Computed values

1. (101) rutile O2Ti surface, 9.9 Å film: LDA (remark: doubtful: it includes the strain energy of another functional's geometry) surface energy per unit area 1.4 J/m²; vs measured: O2Ti (rutile, P42/mnm): mean surface energy = 2.2 J/m² (surface enthalpy)
2. sodium molybdenum selenide (NaMo3Se3) (P63/m, #176), (0001) face, 11.2 Å film: PW91 (remark: doubtful: it includes the strain energy of another functional's geometry) surface energy per unit area 1.0 J/m²
3. (111) Ni surface, 10.0 Å film: r²SCAN (remark: doubtful: it includes the strain energy of another functional's geometry) surface energy per unit area 2.1 J/m²; vs measured: Ni (Fm-3m): mean surface energy = 2.28 J/m² (crystal-vapor)
4. Cr2In intermetallic (I4/mmm, #139), (110) face, 10.6 Å film: r²SCAN surface energy per unit area 1.5 J/m²
5. AlCu (C2/m), (100) surface, 8.6 Å film: GGA-PBE surface energy per unit area 0.8 J/m²
6. hafnium zirconium nitride (HfZr2N3) (I4/mmm, #139), (110) face, 6.9 Å film: LDA (remark: doubtful: it includes the strain energy of another functional's geometry) surface energy per unit area 1.9 J/m²
7. tantalum oxide (Ta2O5) (Cmmm, #65), (010) face, 13.1 Å film: GGA-PBEsol (remark: doubtful: it includes the strain energy of another functional's geometry) surface energy per unit area 0.8 J/m²
8. zirconium titanium nitride (ZrTiN2) (R-3m, #166), (10-10) face, 3.6 Å film: PET-OMAD-S (machine-learned potential) surface energy per unit area 2.7 J/m²
9. zirconium silicide (Zr2Si) (I4/mcm, #140), (101) face, 6.2 Å film: SevenNet-l3i5 (machine-learned potential) surface energy per unit area 1.7 J/m²
10. Ga (Cmce), (010) surface, 11.5 Å film: MACE-MPA-0 (machine-learned potential) surface energy per unit area 0.6 J/m²; vs measured: Ga (Cmce): mean surface energy = 0.767 J/m² (283 to 293 K)
11. gallium aluminum antimonide (Ga3Al2Sb5) (R3m, #160), (11-20) face, 4.4 Å film: r²SCAN (remark: doubtful: it includes the strain energy of another functional's geometry) surface energy per unit area 0.5 J/m²
12. (001) FeB-type SiTi surface, 7.4 Å film: GGA-PBEsol surface energy per unit area 2.7 J/m²
13. (110) B1 BrNa surface, 4.3 Å film: PBE+D4 surface energy per unit area 0.3 J/m²; vs measured: BrNa (Fm-3m): surface energy = 0.178 J/m² ((001) face, extrapolated to 0 K, cleavage or contact angle)
14. MoPb2 intermetallic (P6222, #180), (0001) face, 10.1 Å film: r²SCAN surface energy per unit area 0.7 J/m²
15. titanium platinum silicide (TiPtSi2) (Pmn21, #31), (100) face, 4.0 Å film: GGA-PBE surface energy per unit area 1.1 J/m²
16. B2 MgAu (Pm-3m), (110) surface, 4.7 Å film: PET-MAD-S 1.6 (machine-learned potential) surface energy per unit area 1.0 J/m²
17. (111) Cu3Au-type Ir3Sc surface, 11.2 Å film: GGA-PBE (remark: doubtful: it includes the strain energy of another functional's geometry) surface energy per unit area 2.0 J/m²
18. Fe4CoPt5 intermetallic (P4/mmm, #123), (110) face, 5.7 Å film: EAM (force field) surface energy per unit area 2.6 J/m²
19. low cristobalite (O2Si), (001) face, 8.9 Å film: RPBE (remark: doubtful: it includes the strain energy of another functional's geometry) surface energy per unit area 1.8 J/m²; vs measured: O2Si (amorphous, fused silica): mean surface energy = 0.3 J/m² (approximate, solid-vapour)
20. ScInN2 (C2/m), (100) surface, 13.6 Å film: GGA-PBE (remark: doubtful: it includes the strain energy of another functional's geometry) surface energy per unit area 0.7 J/m²
21. (110) chalcopyrite P2SnZn surface, 4.0 Å film: GGA-PBE (remark: doubtful: it includes the strain energy of another functional's geometry) surface energy per unit area 0.6 J/m²
22. rock-salt RbF (Fm-3m), (001) surface, 17.2 Å film: PBE+D3(BJ) (remark: doubtful: it includes the strain energy of another functional's geometry) surface energy per unit area 0.3 J/m²
23. LiTaO3 (Cmcm), (010) surface, 3.8 Å film: PET-OMat-S (machine-learned potential) surface energy per unit area 2.8 J/m²
24. (11-20) GeN2Zn surface (R3m, #160), 8.0 Å film: GGA-PBE (remark: doubtful: it includes the strain energy of another functional's geometry) surface energy per unit area 1.1 J/m²
25. Ti2Cu (I4/mmm), (100) surface, 5.8 Å film: r²SCAN surface energy per unit area 2.2 J/m²
26. (11-20) trigonal BaSi2 surface, 8.2 Å film: GGA-PBEsol surface energy per unit area 0.6 J/m²
27. cerium rhodium phosphide (CeRh2P2) (P4/nmm, #129), (100) face, 4.1 Å film: WC (remark: doubtful: it includes the strain energy of another functional's geometry) surface energy per unit area 1.4 J/m²
28. (001) thenardite-type Ag2O4S surface, 12.3 Å film: MACE-MPA-0 (machine-learned potential) surface energy per unit area 0.3 J/m²
29. VCrPt4 (C2/m), (100) surface, 8.4 Å film: MACE-MPA-0 (machine-learned potential) (remark: not the ground state) surface energy per unit area 2.0 J/m²
30. (11-20) CdHgSTe surface (R3m, #160), 8.7 Å film: GGA-PBEsol surface energy per unit area 0.2 J/m²
31. (001) tetragonal rutile O2V surface, 7.0 Å film: SevenNet-l3i5 (machine-learned potential) surface energy per unit area 1.3 J/m²
32. indium gallium sulfide (InGaS3) (R3c, #161), (11-20) face, 12.7 Å film: LDA (remark: doubtful: it includes the strain energy of another functional's geometry) surface energy per unit area 0.4 J/m²